Computed values

crystal & symmetry & functional & K (self-consistent r2SCAN+SOC) [MJ/m³] & E$_{MCA}$ per magnetic atom (self-consistent r2SCAN+SOC) [meV] \\
\hline
OsFeY & Imma, no. 74 & r2SCAN with spin-orbit coupling, self-consistent & 6.72 & 2.186 \\